Computed values

Crystal  Symmetry  System  Functional  Remark  Result
bare Ir(111) surface  -  surface Ir atom (bonded to 9 Ir, and to Ru of the adsorbate; level with the adsorbate-free surface's top heavy atom; one of 4 alike) beside the adsorbed product of the step Ru(EtCp)2 → Ru(EtCp)* + EtCp*, at a coverage of 0.98/nm²  r²SCAN on r²SCAN+rVV10 geometries  the product may have lower forms  Ir Bader charge (ground state) -0.09 e; q_Bader(Ir) with the core hole (hole charge included) -0.24 e; initial-state ΔBE(Ir 4f7/2) range across like atoms (max − min) 0.34 eV
NiSi2  Fm-3m, No. 225  interstitial iridium diffusion  DFT (r2SCAN)  -  QTAIM (Bader) net atomic charge of Ir at the saddle point -1.92 e; m_Ir at the TS 0 μB; relaxation volume at the saddle point 18.6 Å3; shortest Ir-Si interatomic distance at the saddle point 2.24 Å; shortest Ir-Ni interatomic distance at the saddle point 2.46 Å
additional iridium atom in the amorphous La2Hf2O7 matrix  -  for q = +2, averaged over cells with only the lowest-energy site of each counted  DFT (r2SCAN)  a learned potential made the glass  QTAIM charge of Ir 0.87 e; net magnetic moment (spin) 1 μB
additional iridium atom in the amorphous Ta3N5 matrix  -  +2 charge state, average over supercells  DFT (r2SCAN)  a learned potential made the glass; charge or spin leaves the guest in some cells  Ir Bader charge, initial configuration of migration 0.88 e; net spin moment at the initial site of the migration path 1 μB; minimum Ir–neighbour separation at the beginning of the migration path 2.01 Å; distortion energy of the amorphous matrix in the initial state of migration 2.65 eV
Ir dissolved interstitially in a-SiCN:H with 21% H  -  for q = -1, averaged over cells with only the lowest-energy site of each counted  DFT (r2SCAN)  the glass is a bond-switching model; the guest binds to a flaw of the glass in some cells  QTAIM charge of Ir -1.42 e; net magnetic moment (spin) 0.0 μB
PtAl2  Fm-3m, No. 225  iridium-for-platinum substitution  DFT (r2SCAN)  -  q_Bader(Ir) -4.53 e; magnetic moment on the Ir atom 0 μB; relaxation volume -1.1 Å3; closest Ir-Al contact 2.52 Å
Ta4N3  I4/mmm, No. 139  interstitial iridium diffusion, defect rock salt, vacancies ordered  DFT (r2SCAN)  -  net atomic charge of Ir from Bader analysis, lowest-energy state -1.58 e; magnetic moment of Ir in the lowest-energy state 0 μB; relaxation volume in the lowest-energy state 18.2 Å3; shortest Ir–Ta interatomic distance in the most stable configuration 2.34 Å
TiSi2  Fddd  Ir migration by the vacancy mechanism, starting from Ir on Si's site and a vacancy of Si, whose lowest pair has Ir moved to Ti's site, axes a < b < c  DFT (r2SCAN)  -  net atomic charge of Ir from Bader analysis, lowest-energy state -1.65 e; magnetic moment of Ir in the lowest-energy state 0 μB; relaxation volume in the lowest-energy state -2.3 Å3; shortest Ir–Si interatomic distance in the most stable configuration 2.43 Å; shortest Ir–Ti interatomic distance in the most stable configuration 2.63 Å
TaC  Fm-3m, No. 225  iridium-for-carbon substitution  DFT (r2SCAN)  -  q_Bader(Ir) -1.56 e; magnetic moment on the Ir atom 0 μB; relaxation volume 15.0 Å3; closest Ir-Ta contact 2.45 Å; closest Ir-C contact 3.19 Å
TiAlN2  I4_1/amd, No. 141  iridium-for-titanium substitution, ordered alloy  DFT (r2SCAN)  -  q_Bader(Ir) 1.04 e; magnetic moment on the Ir atom 0 μB; relaxation volume 1.4 Å3; closest Ir-N contact 2.10 Å